Simulation summary

the gas-phase abstraction RuCl4 + CH3 → RuCl3 + CH3Cl; PW6B95-D3(BJ)//ωB97X-D3(BJ) (remark: the same calculation in ωB97M-V missed its lab check on transition metals' reaction enthalpies; a ground state's spin is unsure); molar reaction enthalpy Δ_rH at T = 298 K -109.5 kJ mol⁻¹
the gas-phase protolysis AlF2I + HI → AlFI2 + HF; PW6B95-D3(BJ)//ωB97X-D3(BJ); molar reaction enthalpy Δ_rH at T = 298 K 33.6 kJ mol⁻¹
the gas-phase protolysis WO2Cl2 + HN(CH3)2 → WO2(N(CH3)2)Cl + HCl; ωB97M-V//ωB97X-D3(BJ) (remark: this method missed its lab check on transition metals' reaction enthalpies); molar reaction enthalpy Δ_rH at T = 298 K 7.0 kJ mol⁻¹; reaction Gibbs energy Δ_rG at 100 °C and 1 bar 14.5 kJ mol⁻¹; reaction Gibbs energy Δ_rG at 200 °C and 1 bar 16.7 kJ mol⁻¹; reaction Gibbs energy Δ_rG at 300 °C and 1 bar 18.7 kJ mol⁻¹; reaction Gibbs energy Δ_rG at 400 °C and 1 bar 20.7 kJ mol⁻¹
silyl-transfer reaction GeCl4 + Si2Cl6 → GeCl3SiCl3 + SiCl4 in the gas phase; PBE0-D3(BJ)//ωB97X-D3(BJ) (remark: not checked against measurements); molar reaction enthalpy Δ_rH at T = 298 K -40.9 kJ mol⁻¹